Calculated properties

r2SCAN meta-GGA predicts that cadmium(II) telluride (F-43m) (in shear on (110) along [1-10], other stresses relaxed) has a distance between the Cd-Te neighbours that the load stretches most (at 38.5% shear strain) of 2.865 Å, a distance between the Cd-Te neighbours that the load stretches most (at 42% shear strain) of 2.873 Å and a distance between the Cd-Te neighbours that the load stretches most (at 45.5% shear strain) of 2.882 Å.

detailed balance with unit sticking on rev-vdW-DF2 gives CH3CH(CH3)NC(CH3)NC(CH3)CH3 adsorbed on Al/Cu-terminated θ-CuAl2(101) (remark: this method missed its lab check on binding energies) a log10 of the desorption rate constant in s⁻¹ (200 °C) of -3.1, a log10 of the desorption rate constant in s⁻¹ (300 °C) of 1.0 and a log10 of the desorption rate constant in s⁻¹ (400 °C) of 3.8.

HSE06 on r²SCAN geometries predicts that an O atom (bonded to 3 Ga; 2.90 Å from the defect) at an O vacancy holding one H (charge +1; as H on metal; the missing O was bonded to 4 Ga; nearest metals Ga at 1.9 Å, Ga at 2.2 Å, Ga at 2.3 Å, Ga at 2.5 Å and Ga at 3.3 Å) in amorphous indium-gallium oxide (1:5 In:Ga) (remark: such values missed their lab check; a learned potential made the glass) has a quadrupole coupling C_Q of ¹⁷O of 5.78 MHz.

PBEsol on rescaled r²SCAN geometries predicts that one additional F atom incorporated in an amorphous Hf41Si11N48 matrix (in one cell, at the highest saddle of the easiest endless path, with nearby atoms Hf 2.12, Hf 2.12, Hf 2.20, N 2.40 Å away, without zero-point energy) (remark: not checked against measurements; a most stable site has a host atom moved to another place, and a lower one may have been missed; for H in metallic glasses such barriers are mostly above the measured ones; a learned potential made the glass) has an activation energy of diffusion of 2.33 eV.

ωB97M-V//ωB97X-D3(BJ) predicts that the gas-phase protolysis B(CH3)3 + CH3C(O)OH → B(CH3)2(OC(CH3)(O)) + CH4 (remark: this method missed its lab check on activation energies) has an activation enthalpy at 298 K (from separated reactants, singlet path) of 27.9 kJ/mol.

r2SCAN meta-GGA gives the C_O defect in o-hafnium dioxide (Pca2_1) (on the O site with 4 Hf neighbours at a mean 2.18 Å, net spin 0 μB at charge +4 and 1 μB at charge +3, in a metastable form at charge +4) (remark: it has rearranged away from the named sites) a mass-weighted displacement ΔQ between the charge states (+4/+3) of 3.42 amu^½ Å and a largest displacement of an atom between the charge states (+4/+3) of 0.20 Å.

HSE06 hybrid DFT gives interstitial Cu in anatase TiO2 (I41/amd) (in the lowest form on its migration path) (remark: not checked against measurements) a lowest principal value of the elastic dipole (positive if it expands the crystal) (charge +1, Fermi level at the valence band top) of 7.4 eV, a middle principal value of the elastic dipole (positive if it expands the crystal) (charge +1, Fermi level at the valence band top) of 9.2 eV and a highest principal value of the elastic dipole (positive if it expands the crystal) (charge +1, Fermi level at the valence band top) of 9.2 eV.

LAK on r²SCAN geometries gives an In atom (bonded to 5 O at 2.03 to 2.32 Å) (the higher in coupling of 2 such) in amorphous indium-gallium oxide (1:1 In:Ga) (defect-free, quenched sample 7) (remark: such values missed their lab check, which had only other elements; a learned potential made the glass) a quadrupole coupling C_Q of ¹¹⁵In of 166 MHz.

RPBE//rev-vdW-DF2 gives SiH3N(CH3)2(ads) → N(CH3)2(ads) + SiH3(ads) on Si-terminated WSi2(112) (tetragonal phase) precovered with 18.5×10¹⁴ W atoms/cm² (1.24 nm² cell) (remark: a pose with a barely broken bond is lower; an adsorbed state may be short-lived; it may split as it lands; the barrier may be too high, as the path starts above the reactants' lowest state; the layer is metastable; further bonds break past the saddle) an activation barrier from the adsorbed reactant of 1.00 eV.

harmonic transition-state theory on optB88-vdW//rev-vdW-DF2 predicts that Al(CH3CH(CH2)CH3)2(CH2CHCH2)* → Al(CH3CH(CH2)CH3)2* + CH2CHCH2* on Al-terminated NiAl(100) (remark: the same calculation in rev-vdW-DF2 missed its lab check on barriers) has a log10 of the forward rate constant in s⁻¹ (200 °C) of 9.8, a log10 of the forward rate constant in s⁻¹ (300 °C) of 10.4, a log10 of the forward rate constant in s⁻¹ (400 °C) of 10.8, a log10 of the backward rate constant in s⁻¹ (300 °C, per site at unit coverages) of 6.0 and a log10 of the reaction probability per collision from the gas (300 °C) of 0.0.

r²SCAN ΔSCF gives the Re_W–V_Se center in 2H-tungsten(IV) selenide (2H polytype, at the measured lattice, charge -1, atom: W with 5 Se at 2.49 to 2.59 Å and 1 W at 2.87 Å, 2.4 Å from the defect) (remark: such values missed their lab check, which had only other elements) a core-level W 4f binding-energy shift (relative to the perfect crystal) of -0.72 eV, an initial-state part of the W 4f shift (relative to the perfect crystal) of -0.63 eV and a final-state (screening) part of the W 4f shift (relative to the perfect crystal) of -0.09 eV.

r²SCAN with semicore states gives an O atom (bonded to 3 Ga at 1.83 to 1.91 Å) (the 5th highest in coupling of 5 such) in a-Ga2O3 (defect-free, quenched sample 5) (remark: such values missed their lab check; a learned potential made the glass) a quadrupole coupling C_Q of ¹⁷O of 5.65 MHz.